{"formula": "reaction Al(acac)Cl* → Al(acac)* + Cl* on Al/Cu-terminated η2-CuAl(001) (axes b < c < a)", "case": "acac: acetylacetonate", "xc": "rev-vdW-DF2", "remark": "this method puts whole depositions too far uphill", "reaction energy with each species adsorbed separately [eV]": 0.55}
{"formula": "the gas-phase ligand exchange Ir(hfac)(CO)2 + SiH3N(CH3)2 → Ir(N(CH3)2)(CO)2 + SiH3OC(CF3)(CHC(CF3)(O))", "case": "hfac: hexafluoroacetylacetonate", "xc": "transition-state theory with Eckart tunneling on PW6B95-D3(BJ)//ωB97X-D3(BJ)", "remark": "not checked against measurements; a far lower saddle may exist", "decadic logarithm of the reaction rate constant in cm³ per molecule per second at 100 °C in the high-pressure limit": -25.3, "decadic logarithm of the reaction rate constant in cm³ per molecule per second at 200 °C in the high-pressure limit": -22.5, "decadic logarithm of the reaction rate constant in cm³ per molecule per second at 300 °C in the high-pressure limit": -21.6, "decadic logarithm of the reaction rate constant in cm³ per molecule per second at 400 °C in the high-pressure limit": -20.9}
{"formula": "diffusion of the interstitial O along the coincidence interface of tetragonal MoSi2(110) with Ru(0001)", "case": "7:19 surface cells in registry, relative rotation 4.2°, ruthenium strained by 1.6% and 1.3%", "xc": "RPBE", "remark": "the same calculation in r2SCAN missed its lab check; an idealized interface", "migration energy barrier in the [-111] direction [eV]": 1.19, "migration barrier in the plane, perpendicular to [-111] [eV]": 1.19, "migration barrier along the easiest direction, referenced to bulk [eV]": 0.37, "migration barrier in the easiest direction minus the bulk's, plus the segregation energy [eV]": -1.16}
{"formula": "hydroxylated β-Ga₂O₃(010) (5.8 terminal OH/nm², 5.8 bridging OH/nm²)", "case": "band of the antisymmetric Ga-O stretch of OH bonded to two Ga (mixed with the Ga-O stretch of OH bonded to Ga; 8 modes per cell), computational cell 1.4 nm² in area", "xc": "r2SCAN+rVV10", "remark": "such values missed their lab check in r2SCAN+rVV10; noisy force constants; less sure, as it couples to atoms that were held", "harmonic frequency ω of the band's lowest-frequency mode [cm⁻¹]": 571, "harmonic wave number of the uppermost mode in the band [cm⁻¹]": 615, "ω_harm for an E-field along the surface normal [cm⁻¹]": 584, "IR frequency in the harmonic approximation, with the E-field along the surface [cm⁻¹]": 591}
{"formula": "gaseous Mn(MeCp)", "case": "name: (methylcyclopentadienyl)manganese", "xc": "G0W0@ωB97X-D3(BJ)//ωB97X-D3(BJ)", "remark": "not checked against measurements", "binding energy of occupied level 1, counted from the highest, with levels of like energy grouped [eV]": 6.9, "binding energy of occupied level 2, counted from the highest, with levels of like energy grouped [eV]": 8.1, "binding energy of occupied level 3, counted from the highest, with levels of like energy grouped [eV]": 8.3, "binding energy of occupied level 4, counted from the highest, with levels of like energy grouped [eV]": 8.6, "binding energy of occupied level 5, counted from the highest, with levels of like energy grouped [eV]": 8.8, "binding energy of occupied level 6, counted from the highest, with levels of like energy grouped [eV]": 11.9}
{"formula": "a shorted capacitor of polar (Pca21) HfO2 (111) between Ru(0001) electrodes", "case": "6 cation planes thick, hcp Ru strained to fit the film, abrupt single-domain model, polarization counted from cubic fluorite, polarized from bottom to top, with one O vacancy just above cation plane 5 from the bottom (by its place in the cubic fluorite), on a site that is fourfold in the bulk, one per 45 Å², neutral cell, planes counted from the interface that the polarization points away from", "xc": "r2SCAN+rVV10", "remark": "not checked against measurements", "mean net Bader charge on the cations of cation layer 1 [e]": 2.56, "mean net Bader charge on the cations of cation layer 2 [e]": 2.66, "mean net Bader charge on the cations of cation layer 3 [e]": 2.66, "mean net Bader charge on the cations of cation layer 4 [e]": 2.66, "mean net Bader charge on the cations of cation layer 5 [e]": 2.63, "mean net Bader charge on the cations of cation layer 6 [e]": 2.38}
{"formula": "single-layer MoS₂ in which S has been replaced by Cl at a density of 1.4 per square nanometre", "case": "recoil ejection of Cl from the surface, T = 0 K, cell area A = 1.40 nm², outward recoil ⊥ surface, outermost Cl bound to 3 substrate Mo atoms", "xc": "r2SCAN molecular dynamics", "remark": "not checked against measurements; the fragment may still share charge with the slab where its flight was stopped", "recoil ejection threshold [eV]": 3.02, "recoil-threshold to frozen-atom-removal energy ratio": 1.02}
{"formula": "CH₃C(O)CHC(CH₂)O* scission to CH₃C(O)CHCCH₂* + O* on Si-terminated IrSi (011) (axis convention b < a < c) precovered by 15.3 Si nm⁻²", "case": "slab area 1.57 × 10⁻¹⁴ cm² per cell", "xc": "r2SCAN+rVV10//rev-vdW-DF2", "remark": "the same calculation in rev-vdW-DF2 missed its lab check on clean surfaces' barriers; the surface itself rearranges; an adsorbed state may be short-lived; the barrier may be too high, as the path starts above the reactants' lowest state; the layer is metastable", "Ea from the adsorbed reactant [eV]": 1.13}